According to r²SCAN, a Cd–O defect pair (Cd(In)–O(P)) in zinc-blende InP (space group F-43m) (ground-state structure at each charge state q) has an Ω_rel at q = 0 of -15.9 Å³, a biaxial strain coefficient of the formation energy, (001) plane, tensile strain positive, charge state q = 0 of 61 meV/%, a dE_f/dε for uniaxial stress ∥ [110] (ε > 0 in tension, q = 0, min. over orientations) of 16 meV/% and a rate of change of the formation energy with uniaxial-stress tensile strain along [110], q = 0, highest value over orientations of 45 meV/%.
According to HSE06, an As–vacancy defect pair (As(Si)–v(Si)) in 4H-SiC (ground-state structure at each charge state q) (remark: not checked against measurements) has a ΔV_rel (q = -2, EF = EV) of 5.9 Å³, a relaxation volume ΔV_rel of the -2 charge state, Fermi energy at the conduction band edge of 5.1 Å³, a biaxial strain coefficient of the formation energy ((001) plane, tensile strain positive) in charge state -2, Fermi energy at the valence-band maximum of -79 meV/%, a strain derivative of the defect formation energy for uniaxial stress along [100] (tensile strain positive), charge state -2, EF at the VBM, minimum over defect orientations of -60 meV/% and a max ∂E_form/∂ε for [100] uniaxial stress, tension positive, maximum taken over orientations, charge state q = -2, εF = VBM of -13 meV/%.
According to r²SCAN, Y on Zr's site next to Y on Zr's site in monoclinic ZrO2 (space group P21/c) (in its lowest form at each charge) (remark: the pair may not be bound; not checked against measurements) has a ΔV_rel (q = -2, EF = EV) of 15.0 Å³, a relaxation volume ΔV_rel of the -2 charge state, Fermi energy at the conduction band edge of 14.7 Å³, a biaxial strain coefficient of the formation energy ((001) plane, tensile strain positive) in charge state -2, Fermi energy at the valence-band maximum of -276 meV/% and a slope of defect formation energy vs. tensile strain, uniaxial stress along [100], charge -2, Fermi level at the valence band edge of -143 meV/%.
According to HSE06, a Sc–Y defect pair (Sc(Hf)–Y(Hf)) in baddeleyite-type HfO2 (ground-state structure at each charge state q) (remark: the pair may not be bound; not checked against measurements) has a ΔV_rel (q = -2, EF = EV) of 8.1 Å³, a relaxation volume ΔV_rel of the -2 charge state, Fermi energy at the conduction band edge of 7.9 Å³, a biaxial strain coefficient of the formation energy ((001) plane, tensile strain positive) in charge state -2, Fermi energy at the valence-band maximum of -204 meV/% and a slope of defect formation energy vs. tensile strain, uniaxial stress along [100], charge -2, Fermi level at the valence band edge of -125 meV/%.
According to HSE06, a Mg–vacancy defect pair (Mg(B)–v(N)) in c-BN (ground-state structure at each charge state q) (remark: not checked against measurements) has an Ω_rel at q = 0 of 5.8 Å³, a biaxial strain coefficient of the formation energy, (001) plane, tensile strain positive, charge state q = 0 of -228 meV/%, a dE_f/dε for uniaxial stress ∥ [110] (ε > 0 in tension, q = 0, min. over orientations) of -129 meV/% and a rate of change of the formation energy with uniaxial-stress tensile strain along [110], q = 0, highest value over orientations of -102 meV/%.
At the r²SCAN level, a Mg-vacancy complex (Mg(C)–v(C)) in cubic diamond (C) (ground-state structure at each charge state q) shows a ΔV_rel (q = -2, EF = EV) of 6.4 Å³, a relaxation volume ΔV_rel of the -2 charge state, Fermi energy at the conduction band edge of 4.8 Å³, a biaxial strain coefficient of the formation energy ((001) plane, tensile strain positive) in charge state -2, Fermi energy at the valence-band maximum of -322 meV/%, a strain derivative of the defect formation energy for uniaxial stress along [110] (tensile strain positive), charge state -2, EF at the VBM, minimum over defect orientations of -247 meV/% and a max ∂E_form/∂ε for [110] uniaxial stress, tension positive, maximum taken over orientations, charge state q = -2, εF = VBM of -71 meV/%.
At the r²SCAN level, Ca on Ga's site next to Cl on O's site in β-Ga2O3 (space group C2/m) (in its lowest form at each charge) (remark: not checked against measurements) shows a ΔV_rel (q = +2, EF = EV) of 19.1 Å³ and a relaxation volume ΔV_rel of the +2 charge state, Fermi energy at the conduction band edge of 33.6 Å³.
At the r²SCAN level, interstitial P (P(i)) in ZrSi2 (space group Cmcm) (non-ground-state site, P occupying an Si site and displacing that Si, CN 3 Si / 4 Zr, host Si off lattice sites, d = 0.36 Å to nearest ideal Si site) (remark: rough, from a coarse k-mesh) shows a defect relaxation volume of 15.5 Å³.
At the DD-r2SCAN level, a Ge–Li defect pair (Ge(Al)–Li(Al)) in 2H-AlN (ground-state structure at each charge state q) (remark: not checked against measurements) shows a ΔV_rel (q = -1, EF = EV) of 3.2 Å³, a relaxation volume ΔV_rel of the -1 charge state, Fermi energy at the conduction band edge of -3.8 Å³, a biaxial strain coefficient of the formation energy ((001) plane, tensile strain positive) in charge state -1, Fermi energy at the valence-band maximum of -185 meV/%, a strain derivative of the defect formation energy for uniaxial stress along [100] (tensile strain positive), charge state -1, EF at the VBM, minimum over defect orientations of -67 meV/% and a max ∂E_form/∂ε for [100] uniaxial stress, tension positive, maximum taken over orientations, charge state q = -1, εF = VBM of -65 meV/%.
According to r²SCAN, interstitial Cr in zinc-blende ZnS (space group F-43m) (in the lowest form on its migration path) (remark: not checked against measurements) has a ΔV_rel (q = +1, EF = EV) of 16.6 Å³ and a relaxation volume ΔV_rel of the +1 charge state, Fermi energy at the conduction band edge of 26.0 Å³.
According to r²SCAN, interstitial Cu (Cu(i)) in cubic Sc2O3 (in the lowest-energy configuration along its migration path) (remark: a rival form or path lies close; not checked against measurements) has a ΔV_rel (q = +2, EF = EV) of 8.6 Å³ and a relaxation volume ΔV_rel of the +2 charge state, Fermi energy at the conduction band edge of 11.3 Å³.
At the r²SCAN level, interstitial O (O(i)) in TiC (space group Fm-3m) (lowest-energy site, O kicks out C and occupies its site, O coordinated by 6 Ti and 1 C, host C displaced off-lattice) (remark: rough, from a coarse k-mesh) shows a defect relaxation volume of 6.2 Å³.
According to HSE06, interstitial Au in alpha-quartz GeO2 (space group P3121) (in the lowest form on its migration path) (remark: a rival form or path lies close; not checked against measurements) has a ΔV_rel (q = +1, EF = EV) of 19.3 Å³ and a relaxation volume ΔV_rel of the +1 charge state, Fermi energy at the conduction band edge of 28.2 Å³.
According to RPBE, interstitial He in Ta (space group Im-3m) (in the lowest form on its migration path) (remark: the same calculation in PBEsol missed its lab check) has a defect relaxation volume of 6.5 Å³.
According to HSEsol, a Mg–Mg defect pair (Mg(Ga)–Mg(Ga)) in wurtzite GaN (space group P6_3mc) (ground-state structure at each charge state q) (remark: the pair may not be bound; not checked against measurements) has a ΔV_rel (q = -2, EF = EV) of 6.7 Å³, a relaxation volume ΔV_rel of the -2 charge state, Fermi energy at the conduction band edge of -5.1 Å³, a biaxial strain coefficient of the formation energy ((001) plane, tensile strain positive) in charge state -2, Fermi energy at the valence-band maximum of -105 meV/%, a strain derivative of the defect formation energy for uniaxial stress along [100] (tensile strain positive), charge state -2, EF at the VBM, minimum over defect orientations of -36 meV/% and a max ∂E_form/∂ε for [100] uniaxial stress, tension positive, maximum taken over orientations, charge state q = -2, εF = VBM of -34 meV/%.
At the r²SCAN level, interstitial He (He(i)) in HfN (space group Fm-3m) (He at its preferred site, with 4 N and 4 Hf in its coordination shell) (remark: rough, from a coarse k-mesh) shows a defect relaxation volume of 5.0 Å³.
According to DD-r2SCAN, Sn-site Zr (Zr(Sn)) in cassiterite (SnO2) (ground-state structure at each charge state q) (remark: not checked against measurements) has an Ω_rel at q = 0 of 2.9 Å³, a biaxial strain coefficient of the formation energy, (001) plane, tensile strain positive, charge state q = 0 of -43 meV/% and a strain derivative of the defect formation energy under uniaxial tension along [100], charge state 0 of -9 meV/%.
According to r²SCAN, a Zn–Zn defect pair (Zn(Al)–Zn(Al)) in alpha-Al2O3 (space group R-3c) (ground-state structure at each charge state q) (remark: the spin is unsure; not checked against measurements) has a ΔV_rel (q = +1, EF = EV) of 8.2 Å³ and a relaxation volume ΔV_rel of the +1 charge state, Fermi energy at the conduction band edge of 16.1 Å³.
At the r²SCAN level, interstitial Al (Al(i)) in HfSiO4 (space group I4_1/amd) (in the lowest-energy configuration along its migration path) (remark: a rival form or path lies close; not checked against measurements) shows a ΔV_rel (q = +1, EF = EV) of 12.3 Å³ and a relaxation volume ΔV_rel of the +1 charge state, Fermi energy at the conduction band edge of 16.3 Å³.
According to r²SCAN, interstitial H (H(i)) in Ta5N6 (space group P6_3/mcm) (most favorable site, H coordination: 1 N, host N off-lattice) (remark: the real crystal is probably full of vacancies, unlike this ideal one; rough, from a coarse k-mesh) has a defect relaxation volume of 1.9 Å³.
According to HSE06, Bi on Ge's site next to interstitial H in diamond-cubic Ge (space group Fd-3m) (in its lowest form at each charge) has an Ω_rel at q = 0 of 18.7 Å³, a biaxial strain coefficient of the formation energy, (001) plane, tensile strain positive, charge state q = 0 of -110 meV/%, a dE_f/dε for uniaxial stress ∥ [110] (ε > 0 in tension, q = 0, min. over orientations) of -63 meV/% and a rate of change of the formation energy with uniaxial-stress tensile strain along [110], q = 0, highest value over orientations of -44 meV/%.
At the HSE06 level, a Ta–O defect pair (Ta(Hf)–O(i)) in HfZrO4 (space group Pc) (atomically ordered alloy, global-minimum geometry for each charge state q) (remark: not checked against measurements) shows a ΔV_rel (q = -1, EF = EV) of 2.0 Å³, a relaxation volume ΔV_rel of the -1 charge state, Fermi energy at the conduction band edge of 0.2 Å³, a biaxial strain coefficient of the formation energy ((001) plane, tensile strain positive) in charge state -1, Fermi energy at the valence-band maximum of 95 meV/% and a slope of defect formation energy vs. tensile strain, uniaxial stress along [100], charge -1, Fermi level at the valence band edge of 47 meV/%.
At the r²SCAN level, the V_Si–P complex in TiSi2 (space group Cmcm) (lowest-energy Si site, P coordinated by 2 Si and 6 Ti) (remark: rough, from a coarse k-mesh) shows a defect relaxation volume of -1.2 Å³.
According to RPBE, a Zn-vacancy complex (Zn(Au)–v(Au)) in face-centered cubic Au (in the lowest-energy configuration along its migration path) (remark: a rival form or path lies close; the same calculation in PBEsol missed its lab check) has a defect relaxation volume of -10.5 Å³.